Calculated properties

## Al2AsP (P-4m2), +3% uniaxial strain along [001]
DFT-LDA results
theoretical E_g^dir: 1.390 eV

## NiAu₂Sn (F-43m, No. 216)
LDA (VWN) results
DOS within ~0.2 eV of E_F: 0.555 states/eV per atom
Fermi velocity averaged over the Fermi surface: 6.079 10⁵ m/s

## Al₃AsSb₂ (P3m1, No. 156)
DFT (PBE) results
conduction-band effective mass: 0.10 m₀

## zirconium silicate (P6₃mc, No. 186), biaxially strained by +3% in the (0001) plane
rigid-ion Morse (force field) results
E(ε) − E(0): 18.27 meV per atom
⟨σ_∥⟩ (tension positive): 4.130 GPa